DFT results

* otherwise H-covered Si(001)-2×1, reaction NH3(g) → NH2* + H* (dissociative adsorption) at neighbouring atoms of two dimers in one row (bare Si and bare Si), 2.36 nm² cell: r²SCAN+rVV10 (remark: not checked against measurements) adsorption energy before reaction, E(adsorbed) − E(separated) -1.33 eV, reaction energy ΔE, separated reactants → product -2.51 eV
* α-cristobalite SiO2(101) surface with a single-silanol density of 4.9 nm⁻², reaction O-HfBr3* + H2O → O-HfBr2(OH)* + HBr (co-reactant's ligand exchange; following O-H* + HfBr4 → O-HfBr3* + HBr; the grafted Hf is bonded to one O and one OH of the surface), cell cross-section 1.63 nm² parallel to the surface: r²SCAN+rVV10 (remark: not checked against measurements) adsorption energy before reaction, E(adsorbed) − E(separated) -1.04 eV, net reaction energy including product desorption, from separated reactants to separated products 0.25 eV, reaction energy to the adsorbed product state, referenced to the separated reactants, before desorption -0.01 eV, E_des of the gaseous product 0.26 eV
* Si0.5Ge0.5(100)-(2×1), with one Cl on each dimer atom, etch step Cl(g) → Cl (on its neighbour Si), with the surface's Ge-Si parted (the first reaction of Cl• near the Ge-Si dimer bond of (*Si)2(*SiCl)GeCl), initial first coordination shell of one Si: Cl at 2.04 Å and Ge at 2.38, 2.39, 2.46 Å, in-plane cell area 1.22 nm²: HSE06-D3(BJ)//r²SCAN+rVV10 (remark: not checked against measurements; one random arrangement of the alloy; without the halogen atom's spin-orbit coupling) E_ads of the reactant prior to reaction (more negative = stronger binding) -0.20 eV
* bare (-111) surface of monoclinic HfO2, reaction ZrCl4 → ZrCl3* + Cl* (dissociative adsorption), cell cross-section 1.31 nm² parallel to the surface: RPBE//r²SCAN+rVV10 (remark: not checked against measurements) adsorption energy before reaction, E(adsorbed) − E(separated) -1.05 eV, reaction energy ΔE, separated reactants → product -0.74 eV